| compound | symmetry | case | theory | quadrupole coupling eQVzz/h of ⁷³Ge [MHz] | field-gradient asymmetry η | net spin on the atom (in its Voronoi cell) [electrons] | net s spin on the atom (in its PAW sphere) [electrons] | net p spin on the atom (in its PAW sphere) [electrons] |
|---|---|---|---|---|---|---|---|---|
| rutile GeO2 | P42/mnm, No. 136 | point defect Ir(Ge), charge 0, spin 1/2, about D2h symmetry, nucleus: Ge with 6 O at 1.86 to 1.91 Å, 3.46 Å from the atom with the most spin, mean of 4 alike | HSE06 | 17.5 | 0.66 | -0.001 | -0.001 | -0.001 |